DFT results

crystal & case & theory & remark & result \\
\hline
single Al adatom on bare rutile TiO2(110) & - & rev-vdW-DF2 & the same calculation in r2SCAN+rVV10 missed its lab check on metal adatoms; the adatom is metastable, as it's lower once it enters or rearranges the surface; depends on the slab's thickness & E_ad, free-atom reference (negative for exothermic adsorption) -3.774 eV \\
Pca2₁ Hf0.5Zr0.5O2 with 6.25% Mg on cation sites, compensated by vacancies on 3.12% of O sites & (111) film at 0% biaxial strain, one quasi-random Hf15Zr15Mg2O62 cell, uniform polarization reversal through the tetragonal structure & HSE06 on r2SCAN+rVV10 geometries & not checked against measurements; the tetragonal structure is distorted & barrier height for polarization switching 33.3 meV per formula unit \\
amorphous SiO2 with 4.1×10¹⁴ F atoms/cm² & etch step (*O)2SiF2 + F(g) → (*O)SiF3 + *O• (F• breaking the Si-O back bond, from the Si side), at a site where one Si atom starts bonded to F at 1.56, F at 1.58, O at 1.60, O at 1.61 Å, 1.45 nm² cell & transition-state theory on HSE06-D3(BJ)//r2SCAN+rVV10 & this method missed its lab check on barriers; one patch of a glass that a learned potential made; one site of one small amorphous model; semilocal DFT tends to lower or remove radicals' barriers; the surface is metastable, as it has a lower form & log10 of the rate in s⁻¹ at which a free site reacts over the barrier with the gas at 1 Torr, 25 °C 3.5; log10 of the rate in s⁻¹ at which a free site reacts over the barrier with the gas at 1 Torr, 250 °C 3.7; log10 of the rate in s⁻¹ at which a free site reacts over the barrier with the gas at 1 Torr, 600 °C 3.8; base-10 logarithm of the forward rate constant in s⁻¹ at 25 °C, with the adsorbed state as the initial state 9.1; base-10 logarithm of the forward rate constant in s⁻¹ at 250 °C, with the adsorbed state as the initial state 10.4 \\
I-loss step SiI2N(C(CH3)(NCH3))(CH3)* → SiIN(C(CH3)(NCH3))(CH3)* + I* on the mixed Ni/Si-terminated NiSi(010) slab (axes b < a < c) & - & harmonic transition-state theory on rev-vdW-DF2 & this method missed its lab check on barriers & decadic logarithm of the forward rate coefficient in s⁻¹ at 200 °C 12.0; decadic logarithm of the forward rate coefficient in s⁻¹ at 300 °C 12.1; decadic logarithm of the forward rate coefficient in s⁻¹ at 400 °C 12.1; lg(k_rev/s⁻¹) at 300 °C, site-normalised, unit coverages 6.8 \\
bare cubic TaN(100), distorted & C atom (bonded to 3 H and C; one of 4 alike) of intact adsorbed Si(OEt)4, coverage 0.65 per nm² & RPBE ΔSCF on r2SCAN+rVV10 geometries & its lab check passed, but had no case like this; the thin slab distorts; the surface is metastable, as it has a lower form; the slab is probably too thin, so it may be 0.4 eV off; the hole is probably overscreened in this small cell & E_B(C 1s) (E_F = 0, calibrated to one experimental line) 285.94 eV \\
amorphous InGaZnO_x (In/Ga/Zn molar ratio 2/3/1) & O atom (bonded to 2 In and 1 Ga; 3.38 Å from the defect) at interstitial H (charge +1; as a hydroxyl; nearest metals Ga at 2.5 Å, In at 2.6 Å, In at 2.8 Å, In at 2.8 Å and In at 3.1 Å) & LAK on r2SCAN geometries & such values missed their lab check; a learned potential made the glass & ¹⁷O quadrupole coupling constant (C_Q) 4.85 MHz \\
reaction IrCp(CO)2* + H* → Ir(CO)2* + CpH* on Ir(100) & - & harmonic transition-state theory on RPBE//rev-vdW-DF2 & an adsorbate's ring lies on the surface, and has nearly left its metal; the path may rise further; only an estimate, as no saddle converged & log10 of the forward rate coefficient in s⁻¹ per surface site at 200 °C, for unit coverages of the reactants 0.5; log10 of the forward rate coefficient in s⁻¹ per surface site at 300 °C, for unit coverages of the reactants 2.6; log10 of the forward rate coefficient in s⁻¹ per surface site at 400 °C, for unit coverages of the reactants 4.1 \\
La:HfO2 in the antipolar Pbca phase, 6.25 cation% La, with compensating V_O on 1.56% of O sites & clamped to the polar phase's (111) plane at +3% biaxial strain, in its own lowest orientation, one quasi-random Hf30La2O63 cell & DFT (PBEsol) & not checked against measurements & shortest pseudocubic lattice parameter 5.116 angstrom; intermediate edge length of the pseudocubic cell 5.127 angstrom; maximum pseudocubic lattice parameter 5.300 angstrom \\